Simulation summary

1. rock-salt zirconium nitride, (1 1 0) face, 6.5-Å-thick slab: PBEsol (remark: doubtful: it includes the strain energy of another functional's geometry) surface energy 2.9 J/m2
2. ZnSiN2 in P3m1, (11-20) surface, 13.8 Å film: PBEsol (remark: doubtful: it includes the strain energy of another functional's geometry) surface energy 1.3 J/m2
3. trigonal Ga2AlSbAs2 in P3m1, no. 156, (11-20) face, 8.2-Å-thick slab: r2SCAN surface energy 0.6 J/m2
4. β-gallium(III) selenide in Cc, no. 9, (0 1 0) face, 11.7-Å-thick slab: PBE (remark: doubtful: it includes the strain energy of another functional's geometry) surface energy 0.3 J/m2
5. orthorhombic lead sulfite in Pnma, no. 62, (0 0 1) face, 10.2-Å-thick slab: LDA (remark: doubtful: it includes the strain energy of another functional's geometry) surface energy 0.4 J/m2
6. orthorhombic ordered SrCaSi0.5Ge0.5 in Pmn21, no. 31, (1 0 0) face, 4.9-Å-thick slab: LDA (remark: doubtful: it includes the strain energy of another functional's geometry) surface energy 0.6 J/m2
7. tetragonal HfTaC2 in P4/mmm, no. 123, (1 1 0) face, 6.8-Å-thick slab: MACE-MPA-0 (machine-learned potential) surface energy 2.0 J/m2
8. orthorhombic CoNiGeSi in Pmc21, no. 26, (0 1 0) face, 5.7-Å-thick slab: PBE (remark: doubtful: it includes the strain energy of another functional's geometry) surface energy 2.2 J/m2
9. trigonal Sn2GeSeTe2 in P3m1, no. 156, (11-20) face, 6.5-Å-thick slab: PET-OMat-S (machine-learned potential) surface energy 0.3 J/m2
10. RuCoAl2 in P21, (001) surface, 9.3 Å film: RPBE (remark: doubtful: it includes the strain energy of another functional's geometry) surface energy 2.0 J/m2
11. SnO2 in P3221, (0001) surface, 6.3 Å film: PBE surface energy 0.8 J/m2
12. monoclinic PtNi6 in C2/m, no. 12, (1 0 0) face, 15.0-Å-thick slab: PBE (remark: doubtful: it includes the strain energy of another functional's geometry) surface energy 2.8 J/m2
13. orthorhombic CoCu3 in Cmcm, no. 63, (0 0 1) face, 3.5-Å-thick slab: PBE (remark: doubtful: it includes the strain energy of another functional's geometry) surface energy 2.0 J/m2
14. tetragonal Sr2CuO4 in I4/mmm, no. 139, (0 0 1) face, 18.1-Å-thick slab: PBE (remark: doubtful: it includes the strain energy of another functional's geometry) surface energy 0.4 J/m2
15. gallium nitride, (10-10) face, 8.4-Å-thick slab: r²SCAN+rVV10 (remark: doubtful: it includes the strain energy of another functional's geometry) surface energy 2.0 J/m2
16. hexagonal lutetium in P63/mmc, no. 194, (11-20) face, 8.8-Å-thick slab: PBE surface energy 1.1 J/m2
17. cubic ordered Ta0.5Nb0.5 in Pm-3m, no. 221, (1 1 0) face, 9.3-Å-thick slab: SevenNet-l3i5 (machine-learned potential) surface energy 1.9 J/m2
18. η2-AlCu in C2/m, (100) surface, 10.8 Å film: MACE-MPA-0 (machine-learned potential) surface energy 1.4 J/m2
19. Si4C3Ge in Cm, (010) surface, 4.8 Å film: revPBE (remark: doubtful: it includes the strain energy of another functional's geometry) surface energy 1.2 J/m2
20. hexagonal HfAl in P-6m2, no. 187, (11-20) face, 10.7-Å-thick slab: PET-OMat-S (machine-learned potential) surface energy 1.4 J/m2
21. LiPd2Sn in Fm-3m, (110) surface, 6.7 Å film: r2SCAN (remark: doubtful: it includes the strain energy of another functional's geometry) surface energy 1.0 J/m2
22. trigonal ordered Mg0.25Cd0.25Zn0.5O in P3m1, no. 156, (11-20) face, 8.3-Å-thick slab: LDA (remark: doubtful: it includes the strain energy of another functional's geometry) surface energy 1.3 J/m2
23. monoclinic ordered Hf0.5Ti0.5S2 in Pc, no. 7, (0 1 0) face, 18.6-Å-thick slab: PBEsol (remark: doubtful: it includes the strain energy of another functional's geometry) surface energy 1.0 J/m2
24. CoPdGe2 in Pmn21, (100) surface, 10.2 Å film: revPBE (remark: doubtful: it includes the strain energy of another functional's geometry) surface energy 1.2 J/m2